Simulation summary

NaSrAs (space group #216) was studied in DFT-PBEsol, where its minimum optical phonon frequency ω_min at the Γ point (imaginary modes negative) equals 148.7 cm-1, its direction-averaged optical dielectric constant equals 6.550, its directionally averaged lattice thermal conductivity κ_L at 300 K equals 3.217 W/(m K), its isotropic average of the lattice thermal conductivity tensor at 300 K in the absence of isotopic disorder equals 3.221 W/(m K), its direction-averaged n(0) equals 2.559 and its birefringence n_∥ − n_⊥ relative to the optic axis equals 0.000.

Within DFT-PBEsol, Nb3AlCN (space group P-3m1) is found to have a minimum optical phonon frequency ω_min at the Γ point (imaginary modes negative) of 62.80 cm-1.

Within DFT-PBEsol, In3Al2PSb4 (space group #160) (+1% biaxial strain in the (0001) plane) is found to have a minimum optical phonon frequency ω_min at the Γ point (imaginary modes negative) of 26.95 cm-1.

HfTiN2S (space group #107) (+0.5% biaxial strain in the (001) plane) was studied in PET-OMAD-S (machine-learned potential), where its minimum optical phonon frequency ω_min at the Γ point (imaginary modes negative) equals 61.64 cm-1.

Within MACE-MPA-0 (machine-learned potential), C11b Cr2Al (space group #139) (-1.6% biaxial strain in the (110) plane) is found to have a minimum optical phonon frequency ω_min at the Γ point (imaginary modes negative) of 175.7 cm-1.

Cs3NaMoWO8 (space group #156) was studied in DFT-r2SCAN, where its minimum optical phonon frequency ω_min at the Γ point (imaginary modes negative) equals 34.05 cm-1.

CuIn4AlTe8 (space group #111) was studied in PET-OMat-S (machine-learned potential), where its minimum optical phonon frequency ω_min at the Γ point (imaginary modes negative) equals 35.49 cm-1.

vanadium diselenide (space group #194) (on the lattice of VS2) was studied in rVV10, where its minimum optical phonon frequency ω_min at the Γ point (imaginary modes negative) equals 38.56 cm-1.

1T-palladium diselenide (at 10 GPa) was studied in PET-MAD-S 1.6 (machine-learned potential), where its minimum optical phonon frequency ω_min at the Γ point (imaginary modes negative) equals 120.6 cm-1.

PdIn2 (space group #140) was studied in DFT-r2SCAN, where its minimum optical phonon frequency ω_min at the Γ point (imaginary modes negative) equals 72.82 cm-1.

Within DFT-PBEsol, Nb4Ni4SiGe3 (space group #107) is found to have a minimum optical phonon frequency ω_min at the Γ point (imaginary modes negative) of 110.3 cm-1.

Within r2SCAN+D3(BJ)-ATM, Ag2ScF5 (space group #71) (on the lattice of Ag2AlF5) is found to have a minimum optical phonon frequency ω_min at the Γ point (imaginary modes negative) of -176.6 cm-1, a direction-averaged optical dielectric constant of 2.997 and a direction-averaged n(0) of 1.731.

Within MACE-MPA-0 (machine-learned potential), BaSrPtSi (space group #160) is found to have a minimum optical phonon frequency ω_min at the Γ point (imaginary modes negative) of 58.38 cm-1.

ordered Cd0.25Hg0.75Te (space group #38) (+5.4% shear strain between [001] and [100]) was studied in PET-MAD-S 1.6 (machine-learned potential), where its minimum optical phonon frequency ω_min at the Γ point (imaginary modes negative) equals 13.05 cm-1.

WCu4Al3 (space group I4/mmm) was studied in DFT (LDA), where its minimum optical phonon frequency ω_min at the Γ point (imaginary modes negative) equals 129.4 cm-1.

Within r2SCAN+D3(BJ), CaOCl (space group #12) is found to have a minimum optical phonon frequency ω_min at the Γ point (imaginary modes negative) of 98.78 cm-1.